DFT results

Compound; System; Method; Remark; ¹⁷O QCC (C_Q) [MHz]
a-InGaZnO4; O atom (bonded to 2 In and 1 Ga at 1.90 to 2.17 Å), non-defective cell, melt-quench realization 1; LAK on r2SCAN geometries; "such values missed their lab check; a learned potential made the glass"; 4.94